hybrid DFT (HSE06) run on (V_N + H) near the interface of GaN(0001) with overlying Al2SiO5, depth 0.8 Å in the GaN, N-polar (000-1) face against Al2SiO5, interface 2 (remark: one site in one model; includes a wider rearrangement of the stack; the passivant doesn't stay bonded at the defect; its depth differs with its charge; not checked against measurements) finished: H binding energy at fixed charge state q = +2 (free-atom reference, positive = bound) = 3.73 eV, H BE w.r.t. isolated atom (Fermi level at GaN VB maximum, positive = bound) = 4.12 eV, BE w.r.t. free H atom (positive = bound, midgap EF in GaN) = 2.83 eV
r²SCAN+rVV10 run on bare (10-10) surface of AlN, band of the symmetric Si-C stretch of CH3 bonded to Si (mixed with the Al-N stretch of N bonded to three Al and Si; skeletal bend at Al bonded to four N; the higher in wavenumber of 2 such; one mode per cell) at the reacting site after the step SiMe3(NMe2) → SiMe3* + NMe2*, 0.9 nm² supercell (remark: the product may have lower forms; less sure, as it couples to atoms that were held) finished: contrib. of named motion to band = 22 %